- Y6InSe5 (C2/m, monoclinic): r2SCAN+rVV10 band centre from the Fermi level (filled shells, Se 4p) -5.05 eV
- MgCu2Au (Pmmn, orthorhombic): r2SCAN states at Fermi level with spin-orbit coupling 0.27 per eV per atom